{"formula": "MoSi2 (moly disilicide)", "sg": "I4/mmm, #139", "case": "cleavage along a (001) plane doped with F at Si sites, C11b structure, 2.44 F per nm² or 1 per 4 primitive cells of the plane, neutral cell, cut between atomic planes 1.33 Å apart, with Si outermost on both sides", "xc": "PBEsol on rescaled r2SCAN geometries", "remark": "not checked against measurements; may be of another magnetic state", "change in relaxed work of separation per F atom (bulk-to-surface segregation energy, negative if embrittling) [eV]": -3.14, "relative change in relaxed work of separation with respect to the pure crystal [%]": -23.4, "energy per unit cross-sectional area to cleave into two relaxed surfaces [J/m²]": 4.04}